At the DFT (r2SCAN) level, an O atom (neighbours Ga at 1.81 Å (which has 3 O), Ga at 1.86 Å (4 O), Zn at 2.18 Å (5 O); 3.13 Å from the defect) at an O vacancy holding one H (charge 0; as H on metal; the missing O was bonded to 2 Ga and 1 Zn; nearest metals Zn at 1.6 Å, Ga at 1.8 Å, Zn at 3.0 Å, Ga at 3.0 Å and Zn at 3.4 Å) in amorphous gallium-zinc oxide (1:2 Ga:Zn) (remark: a learned potential made the glass; this form is never the stable one in HSE06) shows a net s spin on the atom (in its PAW sphere) of 0.002 electrons and a net p spin on the atom (in its PAW sphere) of 0.066 electrons. At the rev-vdW-DF2//r2SCAN+rVV10 level, the reaction [C5H7O2]* + Mo(NtBu)2(NMe2)2 → NMe2* + [C5H7O2]Mo(NtBu)2(NMe2)* (Mo(NtBu)2(NMe2)2 = bis(tert-butylimido)bis(dimethylamido)molybdenum) at a full inhibitor layer of acetylacetone (enol) (bound by Hacac → C5H7O2* + ½ H2; 3.4 per nm²) on bare TiN(100) slab (surface cell area 1.78 nm²) (remark: not checked against measurements; from a constrained structure, not a true saddle) shows a transition-state energy (relative to the separated reactants) of 4.78 eV. According to r2SCAN+rVV10//rev-vdW-DF2, C2H6* dissociation to C2H5* + H* at the (110) surface of molybdenum (remark: the same calculation in rev-vdW-DF2 missed its lab check) has an activation barrier from the adsorbed reactant of 0.63 eV and an energy of the transition state relative to the gas-phase reactant of 0.31 eV. At the HSE06 on r2SCAN+rVV10 geometries level, Ce-doped polar orthorhombic ZrO2 (Pca2₁) with Ce on 6.25% of cation sites ((111) film, +2% epitaxial strain, one Zr30Ce2O64 SQS supercell) (remark: not checked against measurements) shows a calculated band gap (counting any defect levels) of 3.90 eV. At the DFT (LDA) level, zinc- and silicon-codoped wurtzite Al0.67Sc0.33N, with 4.17% and 4.17% of cation sites occupied, respectively (stress-free, Al28Sc16Si2Zn2N48 SQS supercell, one configuration, monodomain) (remark: not checked against measurements) shows a piezoelectric constant e33 of 2.82 C/m², a piezoelectric constant e31 of -0.79 C/m², a piezoelectric constant e15 of -0.28 C/m² and a piezoelectric constant e31,f of a clamped film of -2.90 C/m². According to transition-state theory with Eckart tunneling on ωB97M-V//ωB97X-D3(BJ), the gas-phase abstraction Ir(EtCp)(cod) + H → Ir(cyclo[C(CH2CH2)CHCHCHCH])(cod) + H2 (cod: 1,5-cyclooctadiene) (remark: not checked against measurements) has a log10 of the reaction probability per collision (100 °C, high-pressure limit) of -7.5, a log10 of the reaction probability per collision (200 °C, high-pressure limit) of -6.5, a log10 of the reaction probability per collision (300 °C, high-pressure limit) of -5.8 and a log10 of the reaction probability per collision (400 °C, high-pressure limit) of -5.3. According to HSE06 on r2SCAN geometries, an O atom (neighbours Zn at 1.83 Å (which has 3 O), In at 2.16 Å (5 O), In at 2.21 Å (5 O); 3.89 Å from the defect) at an O vacancy (charge +1; the missing O was bonded to 3 In and 1 Ga; nearest metals In at 2.3 Å, Ga at 2.3 Å, In at 2.4 Å, In at 2.5 Å and In at 3.6 Å) in low-density a-InGaZnO4 model with ρ = 4.75 g·cm⁻³ (remark: a learned potential made the glass; this form is never the stable one in HSE06) has a net s spin on the atom (in its PAW sphere) of 0.004 electrons and a net p spin on the atom (in its PAW sphere) of 0.070 electrons. At the r2SCAN + Landauer transport level, the asymmetric 52.2° grain boundary (3 -4 0)/(2 -11 10) (Σ75) in bcc W (remark: this method missed its lab check) shows a specific resistance of 1.63 fΩ m², a mean electron reflection probability (incident from the (3 -4 0) grain) of 56.8 %, a mean electron reflection probability (incident from the (2 -11 10) grain) of 57.2 % and a Landauer conductance per area of 0.3506 ×10¹⁵ S/m². At the B2GP-PLYP-D3(BJ)//ωB97X-D3(BJ) level, the gas-phase dissociation TiCp(NMe2)3 → Ti(NMe2)3 + Cp (remark: not checked against measurements) shows a bond dissociation energy at 0 K of 3.76 eV. At the harmonic transition-state theory on r2SCAN+rVV10//rev-vdW-DF2 level, cyclo[C(CC)CCHCHCHCH]* + O* → cyclo[C(CC)CCCHCHCH]* + OH* on Ru(10-15) (remark: the same calculation in rev-vdW-DF2 missed its lab check on barriers) shows a log10 of the forward rate constant in s⁻¹ (200 °C, per site at unit coverages) of -5.6, a log10 of the forward rate constant in s⁻¹ (300 °C, per site at unit coverages) of -2.3, a log10 of the forward rate constant in s⁻¹ (400 °C, per site at unit coverages) of 0.0 and a log10 of the backward rate constant in s⁻¹ (300 °C, per site at unit coverages) of 0.8. At the DFT (r2SCAN) level, ruthenium hopping between interstitial positions in CoSi2 in Fm-3m shows a Bader charge of Ru (at the transition state) of -1.06 e, a magnetic moment of Ru (at the transition state) of 0.04 μB, a relaxation volume (at the transition state) of 13.9 Å³, a shortest Ru-Si distance (at the transition state) of 2.27 Å and a shortest Ru-Co distance (at the transition state) of 2.82 Å. According to r2SCAN + Boltzmann transport with a constant mean free path, L12 ScRh3 (at the r2SCAN equilibrium geometry) (remark: this method missed its lab check; the mean Hall coefficient's sign depends on the scattering that is assumed; the bands' parts of the mean Hall coefficient nearly cancel, so unequal scattering could change even its sign) has an ordinary weak-field Hall coefficient at 295 K (negative if electron-like) of -0.196 ×10⁻¹⁰ m³/C. At the transition-state theory on optB88-vdW//r2SCAN+rVV10 level, RuO4 adsorbed on a full inhibitor layer of methanesulfonic acid (bound by MeSO3H → CH3SO3* + ½ H2; 5.4 per nm²) on bare Cu(111) surface (supercell area 1.48 nm², p_gas = 10 Pa) (remark: not checked against measurements; the adsorbed precursor has a lower state, perhaps behind a barrier; the adsorbed precursor is ionized, so this holds only at about one per cell; the inhibitors move aside, over an unknown barrier; the reference layer relaxed to a lower form; with estimated vibrations) shows a log10 of the equilibrium fractional coverage by the intact molecule, ignoring reactions (250 °C) of -5.3. At the transition-state theory on HSE06-D3(BJ)//r2SCAN+rVV10 level, dicarbonyl(cyclopentadienyl)(ethyl)ruthenium adsorbed on a full inhibitor layer of (dimethylamino)trimethylsilane (bound by SiMe3(NMe2) + H* → SiC3H9* + C2H7N; 0.7 per nm²) on methylated amorphous SiO2 with 2.8 Si-CH3/nm² and 1.4 OH/nm² (model of SiOCH) (surface cell area 1.45 nm²) (remark: not checked against measurements; one patch of a glass that a learned potential made; the slab may have a lower form; with estimated vibrations) shows a Arrhenius activation energy of molecular desorption (250 °C) of 0.59 eV, a log10 of the rate constant of molecular desorption in s⁻¹ (150 °C) of 10.9 and a log10 of the rate constant of molecular desorption in s⁻¹ (250 °C) of 12.3. At the DFT (PBEsol) level, rhodium replacing aluminum in NiAl in Pm-3m (remark: not checked against measurements) shows a formation energy relative to that of Rh's most stable site (extreme Ni-rich limit, where a native defect costs no energy) of 0.57 eV, a formation energy relative to that of Rh's most stable site (extreme Al-rich limit, where a native defect costs no energy) of 2.56 eV and a formation energy relative to that of Rh's most stable site (chemical potentials midway between their two extremes) of 1.56 eV. At the scalar-relativistic r2SCAN level, the Na–Mn pair (neutral atoms, isolated) (lowest state found, E_int/Vnn, with Vnn the nuclear repulsion energy) (remark: not checked against measurements) shows a screening function (1.6 Å apart) of 0.00218, a screening function (1.8 Å apart) of 0.00130, a screening function (2 Å apart) of 0.000768, a screening function (2.2 Å apart) of 0.000432, a screening function (2.4 Å apart) of 0.000230 and a screening function (2.6 Å apart) of 2.67e-05. According to r2SCAN+rVV10, a C atom (in C9H24HfN3; bonded to 2 H, N and C; one of 3 alike) of the adsorbed product of the step Hf(NEtMe)4 → Hf(NEtMe)3* + NEtMe* on bare Si(100), with buckled dimers (p(2×2)) (coverage 0.85 per nm²) (remark: the product may have lower forms) has a shortest bond length C-H of 1.09 Å, a longest bond length C-H of 1.10 Å, a bond length C-N of 1.49 Å, a bond length C-C of 1.52 Å and a height above the adsorbate-free surface's top heavy atom of 2.3 Å. According to ωB97M-V//ωB97X-D3(BJ), the gas-phase dissociation SnMe(NH2)2 → SnMe(NH2) + NH2 (remark: not checked against measurements) has a bond dissociation energy at 0 K of 1.60 eV. At the DFT (PBEsol) level, a symmetric Σ51 (551) [1-10] tilt boundary in fcc silver (remark: the same calculation in r2SCAN missed its lab check) shows a grain boundary energy of 0.543 J/m². At the HSE06 on r2SCAN geometries level, the intrinsic stacking fault on (111) in InP in F-43m (with 10×10²⁰ free electrons per cm³) (remark: not checked against measurements; the cell has little or no gap) shows a fault energy of 20.1 mJ/m². According to r2SCAN+rVV10, polar orthorhombic (Pca21) Hf0.5Zr0.5O2 with Gd on 12.5% of the cation sites and compensating vacancies on 3.12% of the O sites ((001) film at +2% biaxial strain, one quasi-random Hf14Zr14Gd4O62 cell, single domain, axis 1 the long one and 3 along the polarization as counted from fluorite) (remark: not checked against measurements) has an elastic constant C44 of 73 GPa, an elastic constant C55 of 53 GPa and an elastic constant C66 of 86 GPa. At the DFT (r2SCAN) level, a Ga atom (neighbours O at 1.82, 1.83, 1.88 and 1.92 Å; nearest metal Ga at 3.08 Å; 2.44 Å from the defect) at interstitial H (charge 0; as H on metal; nearest metals In at 2.3 Å, Ga at 2.3 Å, In at 2.4 Å, Ga at 2.4 Å and Ga at 2.9 Å) in amorphous In-Ga-Zn oxide (In:Ga:Zn = 2:2:1) (remark: a learned potential made the glass; this method's Ga and In couplings were 30 to 70% too small in two measured radicals; the isotropic part lacks core polarization; this form is never the stable one in HSE06) shows an isotropic ⁶⁹Ga hyperfine coupling of -45.2 MHz, a principal ⁶⁹Ga hyperfine value (smallest in size) of -44.2 MHz, a principal ⁶⁹Ga hyperfine value (middle in size) of -45.5 MHz and a principal ⁶⁹Ga hyperfine value (largest in size) of -46.0 MHz. According to optB88-vdW//r2SCAN+rVV10, the reaction Mo(C6H6)* + H2 → MoH(C6H6)* + H* (with that H on an atom that held the fragment) on amorphous Al2O3 (OH density 7.2 nm⁻²) bearing the surface product of Mo(C6H6)2 → Mo(C6H6)* + C6H6 (surface cell area 1.11 nm²) (remark: not checked against measurements; one patch of a glass that a learned potential made; the precursor's own reaction is doubtful; the slab has a lower form) has a reaction energy (from the separated reactants to the adsorbed products, with the surface annealed) of 0.76 eV. According to HSE06 + a hydrogenic model with r2SCAN's band mass, a sodium interstitial defect in As2Se3 in C2/m (remark: a lower state may be missing; this method missed its lab check) has a transition level above valence band (+1/0) of 1.02 eV and a transition level below conduction band (+1/0) of 0.00 eV. At the DFT (r2SCAN) level, the 12 O atoms (those within 4 Å of the defect) at an O vacancy holding one H (charge -1; as H on metal; the missing O was bonded to 2 In and 1 Ga; nearest metals In at 2.0 Å, In at 2.3 Å, Ga at 2.4 Å, Ga at 3.0 Å and Zn at 3.5 Å) in amorphous In-Ga-Zn oxide (In:Ga:Zn = 3:1:2) (remark: not checked against measurements; a learned potential made the glass; metals trap two of the electrons, and in HSE06 such forms are almost never as stable as charge +1; without the cell's charged background, about 0.2 eV higher per unit of positive charge) shows a mean initial-state O 1s binding-energy shift (relative to the same atoms without the defect) of -0.06 eV. According to RPBE ΔSCF on r2SCAN+rVV10 geometries, a surface Ir atom (bonded to 9 Ir, and to Si of the adsorbate; level with the adsorbate-free surface's top heavy atom; one of 2 alike) beside reacted SiBr4 (split into Br2Si (on Ir) and 2 × Br (on Ir)) on bare Ir(111) (coverage 0.98 per nm²) (remark: its lab check passed, but had no case like this; other products may be lower) has a core-level Ir 4f7/2 binding energy (from the Fermi level, calibrated to one measured line) of 60.42 eV and a core-level Ir 4f7/2 binding-energy shift (relative to the substrate's own line) of -0.39 eV. According to B3LYP-D4/C-PCM with no outer waters, [Y(HPO4)(H2O)8]⁺ in aqueous solution (capped square antiprismatic, singlet, ligand bound by 1 phosphoryl O, protonated at phosphoryl O; ligand, in any protonation state: phosphate) has a bond length from Y to the ligand's phosphoryl O of 2.269 Å, a shortest bond length from Y to water of 2.438 Å and a longest bond length from Y to water of 2.584 Å. According to binary-encounter-Bethe (BEB) theory on Hartree-Fock orbitals with an ωB97M-V threshold, gaseous TaFCl3 (name: trichlorofluorotantalum) (remark: not checked against measurements; Hartree-Fock's electronic state may differ from DFT's) has a total electron-impact ionization cross section at 10 eV of 0.185 Å², a total electron-impact ionization cross section at 12 eV of 0.363 Å², a total electron-impact ionization cross section at 15 eV of 1.19 Å², a total electron-impact ionization cross section at 20 eV of 4.31 Å², a total electron-impact ionization cross section at 30 eV of 8.71 Å² and a total electron-impact ionization cross section at 50 eV of 12.4 Å². At the rev-vdW-DF2 with HSE06 band edges level, a lithium interstitial defect in α-Si3N4 (atoms exchanged with reservoirs of the pure elements) (remark: a lower state may be missing; not checked against measurements) shows a formation energy with Fermi level in mid gap of -0.53 eV and a most stable charge with Fermi level in mid gap of 1 e. At the ωB97M-V//ωB97X-D3(BJ) level, the gas-phase dissociative electron attachment e⁻ + GeCl4(NMe3) → GeCl4⁻ + NMe3 (remark: not checked against measurements) shows a thermochemical threshold energy at 0 K of -1.68 eV. According to optB88-vdW//rev-vdW-DF2, the step in which adsorbed CH2CC and adsorbed O react to give adsorbed CHCC and adsorbed OH on Co(0001) (remark: the same calculation in rev-vdW-DF2 missed its lab check) has an activation barrier from the separately adsorbed reactants of 1.35 eV. At the r2SCAN ΔSCF level, an O atom (neighbours In at 2.07 Å (which has 5 O), In at 2.07 Å (6 O), In at 2.08 Å (6 O)) in amorphous In-Ga oxide (In:Ga = 1:1) (defect-free, quenched sample 2) (remark: not checked against measurements; a learned potential made the glass) shows a core-level O 1s binding-energy shift (relative to its element's mean in the defect-free film) of -0.52 eV.